formula, symmetry, theory, shear modulus (Hill average) [GPa], Young's modulus (Hill average) [GPa], elastic constant C11 [GPa], elastic constant C12 [GPa], elastic constant C13 [GPa], elastic constant C33 [GPa]
Ta2Re7, P-3m1, MACE-MPA-0 (machine-learned potential), 99.74, 273.1, 501.9, 282.4, 264.0, 508.2